With DFT-r2SCAN, we obtain for the holmium nickel germanide Ho₂NiGe₆ (Amm2, No. 38) a CIELAB lightness L* of 81, a color coordinate a* of 0.00, a CIE b* of 2 and a chroma C* of 2.